Q: What does GGA-PBEsol give for the (151) facet of Zr<sub>3</sub>O (Cmc2<sub>1</sub>, no. 36)?
A: The E<sub>surf</sub> is 1.94 J m-2.

Q: What does r²SCAN give for the (321) facet of RbRa<sub>4</sub>B<sub>3</sub>N<sub>6</sub> (Im-3m, no. 229) (remark: perhaps lowered by a distortion)?
A: The E<sub>surf</sub> is 0.72 J m-2.

Task: estimate the GGA-PBEsol result for the (210) facet of NbVMn<sub>4</sub> (F-43m, no. 216) (no spin).
Answer: E<sub>surf</sub> 3.40 J m-2

Task: estimate the r²SCAN result for the (0001) facet of CaC<sub>2</sub> (R-3m, no. 166).
Answer: E<sub>surf</sub> 0.42 J m-2

Task: estimate the r2SCAN+rVV10 result for the (010) facet of MoS<sub>4</sub> (P1, no. 1).
Answer: E<sub>surf</sub> 0.11 J m-2

Q: What does r²SCAN give for the (110) facet of G-phase MnAl<sub>12</sub>?
A: The E<sub>surf</sub> is 1.28 J m-2.

Q: What does r²SCAN give for the (20-21) surface of TiNiSi (P-62m)?
A: The E<sub>surf</sub> is 2.30 J m-2.

Q: What does r²SCAN give for the (100) facet of RbAlSiTe<sub>4</sub> (I222, no. 23)?
A: The E<sub>surf</sub> is 0.11 J m-2.

Task: estimate the r2SCAN+U result for the (102) facet of LiNiOF (Pmmn, no. 59).
Answer: E<sub>surf</sub> 0.74 J m-2

Task: estimate the r²SCAN result for the (201) facet of Li<sub>4</sub>Hg<sub>2</sub>O<sub>3</sub> (P4/mmm, no. 123).
Answer: E<sub>surf</sub> 0.42 J m-2

Task: estimate the r²SCAN result for the (100) facet of Mg<sub>3</sub>MoN<sub>4</sub> (C2, no. 5).
Answer: E<sub>surf</sub> 1.05 J m-2

Q: What does r²SCAN give for the (112) facet of CeReRuB<sub>6</sub> (Imm2, no. 44)?
A: The E<sub>surf</sub> is 2.02 J m-2.

Task: estimate the r²SCAN result for the (100) facet of KFe<sub>4</sub>N<sub>4</sub> (I4/m, no. 87).
Answer: E<sub>surf</sub> 0.89 J m-2

Task: estimate the r²SCAN result for the (100) surface of KCuWS4 (I-4).
Answer: E<sub>surf</sub> 0.10 J m-2

Task: estimate the r2SCAN+rVV10 result for the (210) facet of CaSn<sub>3</sub>Se<sub>4</sub> (Pm-3m, no. 221).
Answer: E<sub>surf</sub> 0.48 J m-2

Q: What does r²SCAN give for the (10-1) facet of LiSiBO<sub>4</sub> (Pc, no. 7)?
A: The E<sub>surf</sub> is 1.15 J m-2.